DFT results

## Cu adatom at a close-packed step on Cu(100) with Si at alternate step-edge sites
transition-state theory on RPBE with r2SCAN+rVV10's prefactor results
remark: the same calculation in r2SCAN+rVV10 missed its lab check on barriers; the added element's arrangement is assumed
step-edge diffusion hop rate per path along the lower side of the step at 25 °C: 1.8e+06 s⁻¹
step-edge diffusion hop rate per path along the lower side of the step at 100 °C: 3.3e+07 s⁻¹
step-edge diffusion hop rate per path along the lower side of the step at 250 °C: 9.1e+08 s⁻¹
step-edge diffusion hop rate per path along the lower side of the step at 400 °C: 5.7e+09 s⁻¹

## single Ru adatom at a square-microfacet (A-type) step on the Rh(111) surface
transition-state theory on RPBE with PBEsol's prefactor results
remark: the same calculation in r2SCAN+rVV10 missed its lab check on barriers; functionals disagree on its spin
step-edge diffusion hop rate per path along the lower side of the step at 25 °C: 2.5 s⁻¹
step-edge diffusion hop rate per path along the lower side of the step at 100 °C: 770 s⁻¹
step-edge diffusion hop rate per path along the lower side of the step at 250 °C: 520000 s⁻¹
step-edge diffusion hop rate per path along the lower side of the step at 400 °C: 1.9e+07 s⁻¹

## Ir monomer at a B step, the kind with triangular microfacets, on Ir(111)
transition-state theory on PBEsol with r2SCAN+rVV10's prefactor results
remark: the same calculation in r2SCAN+rVV10 missed its lab check on barriers
step-edge diffusion hop rate per path along the lower side of the step at 25 °C: 5.1e-06 s⁻¹
step-edge diffusion hop rate per path along the lower side of the step at 100 °C: 0.016 s⁻¹
step-edge diffusion hop rate per path along the lower side of the step at 250 °C: 150 s⁻¹
step-edge diffusion hop rate per path along the lower side of the step at 400 °C: 24000 s⁻¹

## single Ta adatom at a close-packed step of Mo(110)
transition-state theory on RPBE with r2SCAN+rVV10's prefactor results
remark: the same calculation in r2SCAN+rVV10 missed its lab check on barriers
step-edge diffusion hop rate per path along the lower side of the step at 25 °C: 110 s⁻¹
step-edge diffusion hop rate per path along the lower side of the step at 100 °C: 12000 s⁻¹
step-edge diffusion hop rate per path along the lower side of the step at 250 °C: 2.8e+06 s⁻¹
step-edge diffusion hop rate per path along the lower side of the step at 400 °C: 5.7e+07 s⁻¹

## single Ru adatom at a B step (with a triangular microfacet) of Ru(0001), with Zn in every third edge site
transition-state theory on RPBE with PBEsol's prefactor results
remark: the same calculation in r2SCAN+rVV10 missed its lab check on barriers; functionals disagree on its spin; the added element's arrangement is assumed
step-edge diffusion hop rate per path along the lower side of the step at 25 °C: 0.0011 s⁻¹
step-edge diffusion hop rate per path along the lower side of the step at 100 °C: 1.2 s⁻¹
step-edge diffusion hop rate per path along the lower side of the step at 250 °C: 3600 s⁻¹
step-edge diffusion hop rate per path along the lower side of the step at 400 °C: 300000 s⁻¹